First-principles data

InCr(BO3)2 [R-3, rhombohedral] by r2SCAN+U => bulk/shear modulus ratio 2.00, compressional wave velocity 8.06 km s⁻¹, transverse acoustic velocity 4.42 km s⁻¹, average sound velocity 4.93 km s⁻¹, T_Debye 691 K, amorphous limit of the lattice thermal conductivity 2.1 W/m·K
C11H15N5S [P-1] by r2SCAN+rVV10 => bulk/shear modulus ratio 2.48, compressional wave velocity 4.02 km s⁻¹, transverse acoustic velocity 2.06 km s⁻¹, average sound velocity 2.30 km s⁻¹, T_Debye 329 K, amorphous limit of the lattice thermal conductivity 1.0 W/m·K
C11b HfPd2 by r²SCAN (remark: metallic, and in good metals electrons carry most of the heat) => bulk/shear modulus ratio 3.96, compressional wave velocity 4.22 km s⁻¹, transverse acoustic velocity 1.83 km s⁻¹, average sound velocity 2.07 km s⁻¹, T_Debye 241 K, amorphous limit of the lattice thermal conductivity 0.67 W/m·K
La2PtCu3Al4 [P-4m2, tetragonal] by r²SCAN (remark: metallic, and in good metals electrons carry most of the heat) => bulk/shear modulus ratio 2.55, compressional wave velocity 4.60 km s⁻¹, transverse acoustic velocity 2.33 km s⁻¹, average sound velocity 2.62 km s⁻¹, T_Debye 292 K, amorphous limit of the lattice thermal conductivity 0.73 W/m·K
LiCuO2 [C2/m, monoclinic] by r²SCAN => bulk/shear modulus ratio 1.88, compressional wave velocity 5.86 km s⁻¹, transverse acoustic velocity 3.27 km s⁻¹, average sound velocity 3.64 km s⁻¹, T_Debye 516 K, amorphous limit of the lattice thermal conductivity 1.6 W/m·K
NaMn6(P3O10)(P2O7)2 [P2_1/m, monoclinic] by r2SCAN+U => bulk/shear modulus ratio 2.38, compressional wave velocity 6.47 km s⁻¹, transverse acoustic velocity 3.35 km s⁻¹, average sound velocity 3.75 km s⁻¹, T_Debye 490 K, amorphous limit of the lattice thermal conductivity 1.4 W/m·K
Ca2La2Sb2N [I4/mmm, tetragonal] by r2SCAN+rVV10 (remark: metallic, and in good metals electrons carry most of the heat) => bulk/shear modulus ratio 1.68, compressional wave velocity 4.61 km s⁻¹, transverse acoustic velocity 2.66 km s⁻¹, average sound velocity 2.95 km s⁻¹, T_Debye 293 K, amorphous limit of the lattice thermal conductivity 0.62 W/m·K
AgIn5Se8 [P-42m, tetragonal] by r2SCAN+rVV10 => bulk/shear modulus ratio 2.22, compressional wave velocity 3.14 km s⁻¹, transverse acoustic velocity 1.66 km s⁻¹, average sound velocity 1.86 km s⁻¹, T_Debye 182 K, amorphous limit of the lattice thermal conductivity 0.39 W/m·K
Y6SnGe2S3 [C2/m, monoclinic] by r²SCAN (remark: metallic, and in good metals electrons carry most of the heat) => bulk/shear modulus ratio 1.69, compressional wave velocity 5.00 km s⁻¹, transverse acoustic velocity 2.88 km s⁻¹, average sound velocity 3.20 km s⁻¹, T_Debye 328 K, amorphous limit of the lattice thermal conductivity 0.71 W/m·K
CoPdF6 [R-3] by r2SCAN+U => bulk/shear modulus ratio 1.40, compressional wave velocity 4.20 km s⁻¹, transverse acoustic velocity 2.54 km s⁻¹, average sound velocity 2.81 km s⁻¹, T_Debye 364 K, amorphous limit of the lattice thermal conductivity 0.98 W/m·K
Rb2Te5 [C2/m, monoclinic] by r2SCAN+rVV10 => bulk/shear modulus ratio 1.97, compressional wave velocity 2.48 km s⁻¹, transverse acoustic velocity 1.37 km s⁻¹, average sound velocity 1.52 km s⁻¹, T_Debye 134 K, amorphous limit of the lattice thermal conductivity 0.25 W/m·K
ordered Ba1.5Sr0.5MgTeO6 [R3m, rhombohedral] by r²SCAN => bulk/shear modulus ratio 1.55, compressional wave velocity 6.18 km s⁻¹, transverse acoustic velocity 3.64 km s⁻¹, average sound velocity 4.03 km s⁻¹, T_Debye 508 K, amorphous limit of the lattice thermal conductivity 1.3 W/m·K
MgZr2Ni2 [P4/mbm, tetragonal] by r²SCAN (remark: metallic, and in good metals electrons carry most of the heat) => bulk/shear modulus ratio 2.43, compressional wave velocity 5.38 km s⁻¹, transverse acoustic velocity 2.77 km s⁻¹, average sound velocity 3.10 km s⁻¹, T_Debye 359 K, amorphous limit of the lattice thermal conductivity 0.92 W/m·K
NbV2Sb [Ama2, orthorhombic] by r²SCAN (remark: metallic, and in good metals electrons carry most of the heat) => bulk/shear modulus ratio 1.99, compressional wave velocity 5.83 km s⁻¹, transverse acoustic velocity 3.20 km s⁻¹, average sound velocity 3.57 km s⁻¹, T_Debye 421 K, amorphous limit of the lattice thermal conductivity 1.1 W/m·K
CsK2Au3Bi2 [R-3m, rhombohedral] by r2SCAN+rVV10 => bulk/shear modulus ratio 1.93, compressional wave velocity 2.19 km s⁻¹, transverse acoustic velocity 1.21 km s⁻¹, average sound velocity 1.35 km s⁻¹, T_Debye 127 K, amorphous limit of the lattice thermal conductivity 0.26 W/m·K
CaAl2Si2O8 [P-3c1] by r²SCAN => bulk/shear modulus ratio 2.12, compressional wave velocity 7.86 km s⁻¹, transverse acoustic velocity 4.23 km s⁻¹, average sound velocity 4.72 km s⁻¹, T_Debye 601 K, amorphous limit of the lattice thermal conductivity 1.7 W/m·K; vs experiment: CaAl2Si2O8 (Ca-feldspar, P-1): longitudinal speed of sound 7.05 km/s; CaAl2Si2O8 (P-1): Debye temperature 546 K (298 K, from elastic constants); CaAl2Si2O8 (anorthite, P-1): transverse speed of sound 3.93 km/s (polycrystal, 298 K, hot-isostatic-pressed, ambient pressure, ultrasonic interferometry)
Y3Rh8Sb4 [Fm-3m, cubic] by r²SCAN (remark: metallic, and in good metals electrons carry most of the heat) => bulk/shear modulus ratio 3.79, compressional wave velocity 4.70 km s⁻¹, transverse acoustic velocity 2.08 km s⁻¹, average sound velocity 2.35 km s⁻¹, T_Debye 267 K, amorphous limit of the lattice thermal conductivity 0.72 W/m·K
TiTaMoRu [F-43m, cubic] by r²SCAN (remark: metallic, and in good metals electrons carry most of the heat) => bulk/shear modulus ratio 2.39, compressional wave velocity 5.64 km s⁻¹, transverse acoustic velocity 2.92 km s⁻¹, average sound velocity 3.27 km s⁻¹, T_Debye 390 K, amorphous limit of the lattice thermal conductivity 1.0 W/m·K
ZrTi2Co2 [I4/mmm] by r²SCAN (remark: metallic, and in good metals electrons carry most of the heat) => bulk/shear modulus ratio 3.23, compressional wave velocity 5.82 km s⁻¹, transverse acoustic velocity 2.73 km s⁻¹, average sound velocity 3.07 km s⁻¹, T_Debye 365 K, amorphous limit of the lattice thermal conductivity 1.0 W/m·K
BaMgVF6 [P-31c, trigonal] by r2SCAN+U => bulk/shear modulus ratio 2.98, compressional wave velocity 4.98 km s⁻¹, transverse acoustic velocity 2.40 km s⁻¹, average sound velocity 2.70 km s⁻¹, T_Debye 321 K, amorphous limit of the lattice thermal conductivity 0.87 W/m·K
HfTiAl [P6_3/mmc, hexagonal] by r²SCAN (remark: metallic, and in good metals electrons carry most of the heat) => bulk/shear modulus ratio 1.54, compressional wave velocity 5.36 km s⁻¹, transverse acoustic velocity 3.16 km s⁻¹, average sound velocity 3.51 km s⁻¹, T_Debye 398 K, amorphous limit of the lattice thermal conductivity 0.94 W/m·K
Y4Ni3Al16 [P4/mmm, tetragonal] by r²SCAN (remark: metallic, and in good metals electrons carry most of the heat) => bulk/shear modulus ratio 1.39, compressional wave velocity 6.89 km s⁻¹, transverse acoustic velocity 4.17 km s⁻¹, average sound velocity 4.61 km s⁻¹, T_Debye 529 K, amorphous limit of the lattice thermal conductivity 1.3 W/m·K
MgHfZr [P4/nmm, tetragonal] by r²SCAN (remark: metallic, and in good metals electrons carry most of the heat) => bulk/shear modulus ratio 1.90, compressional wave velocity 4.12 km s⁻¹, transverse acoustic velocity 2.29 km s⁻¹, average sound velocity 2.55 km s⁻¹, T_Debye 269 K, amorphous limit of the lattice thermal conductivity 0.61 W/m·K
YScCr2Si2C [Cm, monoclinic] by r²SCAN (remark: metallic, and in good metals electrons carry most of the heat) => bulk/shear modulus ratio 1.40, compressional wave velocity 6.78 km s⁻¹, transverse acoustic velocity 4.10 km s⁻¹, average sound velocity 4.54 km s⁻¹, T_Debye 539 K, amorphous limit of the lattice thermal conductivity 1.3 W/m·K